Crystal	Space group	Case	Theory	Remark	Specific surface energy [J/m²]
Ti$_{2}$NbCN$_{2}$(100) surface	I4mm, tetragonal	film 9.1 angstroms in thickness	DFT (PBEsol)	-	3.13
Mn$_{3}$Pd$_{7}$(100) surface	C2/m, monoclinic	film 6.8 angstroms in thickness	DFT (r2SCAN)	not the ground state; doubtful: it includes the strain energy of another functional's geometry	1.63
Pt$_{5}$Al(100) surface	C2/m, monoclinic	film 11.5 angstroms in thickness	BEEF-vdW	doubtful: it includes the strain energy of another functional's geometry	1.54
Mg$_{3}$MnO$_{4}$(100) surface	I4/mmm, tetragonal	film 10.6 angstroms in thickness	hybrid DFT (HSE06)	not the ground state	0.84